Q: What does EAM (force field) give for Fe3Co2Pt (space group P-3m1)?
A: The shear modulus (Hill average) is 80.36 GPa, the Young's modulus (Hill average) is 215.8 GPa, the elastic constant C11 is 376.8 GPa, the elastic constant C12 is 170.6 GPa, the elastic constant C13 is 139.4 GPa and the elastic constant C33 is 404.7 GPa.

Q: What does MACE-MPA-0 (machine-learned potential) give for Eu2ZrTiO6 (space group P4/mmm)?
A: The shear modulus (Hill average) is 91.75 GPa, the Young's modulus (Hill average) is 232.3 GPa, the elastic constant C11 is 320.4 GPa, the elastic constant C12 is 92.19 GPa, the elastic constant C13 is 87.83 GPa and the elastic constant C33 is 314.5 GPa.

Q: What does SevenNet-l3i5 (machine-learned potential) give for TiTa2NbCo8 (space group P3m1)?
A: The shear modulus (Hill average) is 58.12 GPa, the Young's modulus (Hill average) is 160.2 GPa, the elastic constant C11 is 313.4 GPa, the elastic constant C12 is 168.9 GPa, the elastic constant C13 is 167.2 GPa and the elastic constant C33 is 333.3 GPa.

Task: estimate the RPBE result for Cd2Zn2S3Se (space group P3m1).
Answer: shear modulus (Hill average) 17.98 GPa, Young's modulus (Hill average) 48.14 GPa, elastic constant C11 73.79 GPa, elastic constant C12 35.31 GPa and elastic constant C13 33.46 GPa

Task: estimate the r2SCAN+D3(BJ) result for InGaSb2 (space group P3m1).
Answer: shear modulus (Hill average) 25.83 GPa, Young's modulus (Hill average) 65.84 GPa, elastic constant C11 84.01 GPa, elastic constant C12 34.43 GPa, elastic constant C13 23.36 GPa and elastic constant C33 108.5 GPa

Task: estimate the SevenNet-0+D3(BJ) (machine-learned potential) result for Bi3AsO7 (space group P-1).
Answer: shear modulus (Hill average) 39.75 GPa, Young's modulus (Hill average) 104.4 GPa, Poisson's ratio (Hill average) 0.314, longitudinal speed of sound in a polycrystal 4.104 km/s, transverse speed of sound in a polycrystal 2.138 km/s and elastic Debye temperature 294.6 K

Q: What does SevenNet-0 (machine-learned potential) give for TiMoCN (space group R3m)?
A: The shear modulus (Hill average) is 58.33 GPa, the Young's modulus (Hill average) is 162.8 GPa, the elastic constant C11 is 346.4 GPa, the elastic constant C12 is 251.6 GPa, the elastic constant C13 is 211.7 GPa and the elastic constant C33 is 311.0 GPa.

Task: estimate the GFN1-xTB (tight binding) result for wurtzite InAs.
Answer: shear modulus (Hill average) 14.67 GPa, Young's modulus (Hill average) 40.29 GPa, elastic constant C11 73.54 GPa, elastic constant C12 44.45 GPa, elastic constant C13 37.85 GPa and elastic constant C33 90.84 GPa
When InAs (F-43m) is measured, the Young's modulus is 74 GPa. When InAs (zincblende, F-43m) is measured, the shear modulus is 31.4 GPa (isotropic polycrystal average).

Task: estimate the PET-OMat-S (machine-learned potential) result for SrCaCu2Sb2 (space group P-3m1).
Answer: shear modulus (Hill average) 32.51 GPa, Young's modulus (Hill average) 79.94 GPa, elastic constant C11 121.4 GPa, elastic constant C12 35.65 GPa, elastic constant C13 26.51 GPa and elastic constant C33 56.56 GPa

Task: estimate the PW91 result for CdHgSTe (space group P3m1) (remark: doubtful).
Answer: shear modulus (Hill average) 11.39 GPa, Young's modulus (Hill average) 31.54 GPa, elastic constant C11 61.83 GPa, elastic constant C12 40.94 GPa, elastic constant C13 32.23 GPa and elastic constant C33 73.90 GPa

Q: What does PET-MAD-S 1.6 (machine-learned potential) give for Ba2Ag2CS (space group P-6m2)?
A: The shear modulus (Hill average) is 12.26 GPa, the Young's modulus (Hill average) is 33.03 GPa, the elastic constant C11 is 80.43 GPa, the elastic constant C12 is 50.46 GPa, the elastic constant C13 is 31.08 GPa and the elastic constant C33 is 26.73 GPa.

Q: What does MACE-MPA-0 (machine-learned potential) give for InGa5N4As2 (space group Cm)?
A: The shear modulus (Hill average) is 33.70 GPa and the Young's modulus (Hill average) is 88.31 GPa.

Task: estimate the GFN1-xTB (tight binding) result for CuBr (space group Fm-3m).
Answer: shear modulus (Hill average) 22.51 GPa, Young's modulus (Hill average) 60.85 GPa, elastic constant C11 107.0 GPa, elastic constant C12 48.93 GPa and elastic constant C44 18.97 GPa

Task: estimate the SevenNet-0 (machine-learned potential) result for GeSc2Te4 (space group Cmme).
Answer: shear modulus (Hill average) 21.01 GPa, Young's modulus (Hill average) 53.61 GPa, highest zone-centre vibration of the computed cell 187.9 cm⁻¹ and energy relative to the I-4m2 order 6.858 meV/atom

Q: What does PET-OMAD-S (machine-learned potential) give for Pb2CGe (space group R3m)?
A: The shear modulus (Hill average) is 18.51 GPa, the Young's modulus (Hill average) is 49.51 GPa, the elastic constant C11 is 71.10 GPa, the elastic constant C12 is 36.93 GPa, the elastic constant C13 is 38.42 GPa and the elastic constant C33 is 90.04 GPa.

Q: What does SevenNet-l3i5 (machine-learned potential) give for VCo3N (space group Pm-3m)?
A: The shear modulus (Hill average) is 63.90 GPa, the Young's modulus (Hill average) is 174.7 GPa, the elastic constant C11 is 297.4 GPa, the elastic constant C12 is 179.9 GPa, the elastic constant C44 is 67.57 GPa and the Poisson's ratio (Hill average) is 0.367.

Task: estimate the SevenNet-l3i5 (machine-learned potential) result for zeta-CrZn13.
Answer: shear modulus (Hill average) 21.08 GPa, Young's modulus (Hill average) 58.12 GPa, Poisson's ratio (Hill average) 0.379, longitudinal speed of sound in a polycrystal 3.878 km/s, transverse speed of sound in a polycrystal 1.715 km/s and elastic Debye temperature 234.1 K

Task: estimate the SevenNet-0 (machine-learned potential) result for Fe2CuNi (space group R-3m).
Answer: shear modulus (Hill average) 62.78 GPa, Young's modulus (Hill average) 166.2 GPa, elastic constant C11 297.9 GPa, elastic constant C12 110.7 GPa, elastic constant C13 43.47 GPa and elastic constant C33 424.6 GPa

Q: What does DFT (PBEsol) give for B1 CdO (in the CaO lattice)?
A: The shear modulus (Hill average) is 42.36 GPa, the Young's modulus (Hill average) is 113.5 GPa, the elastic constant C11 is 166.2 GPa, the elastic constant C12 is 94.15 GPa, the elastic constant C44 is 47.18 GPa and the Poisson's ratio (Hill average) is 0.340.

Task: estimate the PET-OMat-S (machine-learned potential) result for CrTiCN (space group P4/mmm) (remark: not the ground state).
Answer: shear modulus (Hill average) 129.8 GPa, Young's modulus (Hill average) 322.1 GPa, elastic constant C11 367.4 GPa, elastic constant C12 175.7 GPa, elastic constant C13 77.63 GPa and elastic constant C33 468.1 GPa

Q: What does PET-OMat-S (machine-learned potential) give for Cd3HgZn2S6 (space group Cm)?
A: The shear modulus (Hill average) is 20.61 GPa, the Young's modulus (Hill average) is 55.10 GPa, the Poisson's ratio (Hill average) is 0.336, the longitudinal speed of sound in a polycrystal is 4.120 km/s, the transverse speed of sound in a polycrystal is 2.046 km/s and the elastic Debye temperature is 236.4 K.

Task: estimate the EAM (force field) result for L12 Pt3Ni.
Answer: shear modulus (Hill average) 74.23 GPa, Young's modulus (Hill average) 203.7 GPa, elastic constant C11 332.8 GPa, elastic constant C12 231.6 GPa, elastic constant C44 95.95 GPa and Poisson's ratio (Hill average) 0.372

Q: What does DFT (PBE) give for RbLiSO4 (space group P6_3)?
A: The shear modulus (Hill average) is 18.29 GPa, the Young's modulus (Hill average) is 46.52 GPa, the elastic constant C11 is 53.00 GPa, the elastic constant C12 is 24.27 GPa and the elastic constant C13 is 21.11 GPa.

Task: estimate the MACE-MPA-0+D3(BJ) (machine-learned potential) result for SnSiO4 (space group I4_1md).
Answer: shear modulus (Hill average) 89.95 GPa, Young's modulus (Hill average) 237.4 GPa, elastic constant C11 419.9 GPa, elastic constant C12 10.25 GPa, elastic constant C13 161.9 GPa and elastic constant C33 558.4 GPa